Formula, Symmetry, Case, Functional, Work function Φ [eV]
Hg4ZnTe5, R3m, "(10-11) surface, ending in Hg over Te, Hg, Te and Zn", r²SCAN+rVV10, 3.94
(011) WMoFeB2 surface, #44, terminated by Fe over WB, r²SCAN, 4.01
(100) Mg8Ga surface, #139, terminated by half a layer of Mg2Ga over 2 Mg, r²SCAN, 3.70
(111) A15 Nb3Rh surface, -, terminated by Rh over 3 Nb, r²SCAN, 3.80
(100) CsCl-type MnZn surface, -, terminated by Zn over Mn, r²SCAN, 4.08
(013) Yb8Si11 surface, #44, terminated by Yb over Yb and Si, r²SCAN, 3.54
(111) Sr2Pt2Ge surface, #43, terminated by half a layer of SrPt over Sr, r²SCAN, 2.56
(001) La2Ni2Al surface, #15, terminated by half a layer of Ni over La, r²SCAN, 3.20